First-principles data

With PBEsol, we obtain for In1 Rh4 Se8 (space group F-43m, cubic) a VRH Poisson's ratio of 0.412.